## Al,H-codoped polar orthorhombic Hf0.5Zr0.5O2 (Pca2₁) with Al on 3.12% of cation sites and H on 1.56% of anion sites, stress-free, one quasi-random Zr16Hf15AlO63H cell, uniform polarization reversal with the polar and spacer layers swapping roles
r2SCAN results
remark: the same calculation in r2SCAN+rVV10 missed its lab check; another path to the same state is lower; real films switch at far lower fields
forward intrinsic coercive field (maximum-slope estimate from the switching path): 14.1 MV/cm
Ec (intrinsic, max. path slope, backward): 11.7 MV/cm

## C2 adsorbed on Al/Co-terminated CoAl(110) precovered with 3.3 I per nm², 0.91 nm² cell
RPBE//rev-vdW-DF2 results
remark: the same calculation in rev-vdW-DF2 missed its lab check on clean surfaces; the program warned about an electronic state
adsorption energy relative to that on the clean surface (positive = destabilized): -0.10 eV

## amorphous In-Zn oxide (In:Zn = 2:1), O atom (bonded to 4 In; 3.27 Å from the defect) at an O vacancy (charge 0; the missing O was bonded to 4 In; nearest metals In at 2.0 Å, In at 2.0 Å, In at 2.5 Å, In at 2.6 Å and In at 3.3 Å)
r2SCAN results
remark: not checked against measurements; a learned potential made the glass; it may ionize in a larger cell; includes a lasting rearrangement of the glass; with the core hole its sign may differ
O 1s XPS binding energy shift (initial-state approximation) referenced to the mean of all O sites in the defect-free film: 0.12 eV
initial-state contribution to the O 1s binding energy shift, referenced to the same atom with no defect present: 0.20 eV

## Pd (space group Fm-3m), interstitial Br, most stable site, Br next to 6 Pd, Br taken from HBr with release of H2
PBEsol on rescaled r2SCAN geometries results
remark: not checked against measurements; run without spin, though r2SCAN would give the crystal moments; the small cell strains the interstitial, raising its energy
solution energy without ZPE correction: 4.73 eV
ΔE_sol (with r2SCAN ZPE correction): 4.74 eV